Computed values

HSE06 predicts that TmBiO3 (R-3) (remark: 4f levels left out) has a calculated E_gap of 3.95 eV.